Simulation summary

HSE06 run on orthorhombic lanthanum scandate finished: magnetic moment per atom = 0.00 μB per atom
HSE06 run on Sr(NO2)2 [P-1] finished: magnetic moment per atom = 0.00 μB per atom
r²SCAN run on RbLi2Au2 [I4/mmm] finished: magnetic moment per atom = 0.00 μB per atom
r²SCAN run on Ra2PaTiO6 [Fm-3m] finished: magnetic moment per atom = 0.00 μB per atom
r2SCAN+rVV10 run on NaCrON [I212121] finished: magnetic moment per atom = 0.50 μB per atom
r2SCAN+rVV10 run on CsICl [I4/mmm] finished: magnetic moment per atom = 0.00 μB per atom
r²SCAN run on FeTe3I2 [Cmcm] (remark: the magnetic order is undecided) finished: magnetic moment per atom = 0.00 μB per atom
r²SCAN run on YCrOTe2 [C2/m] finished: magnetic moment per atom = 0.62 μB per atom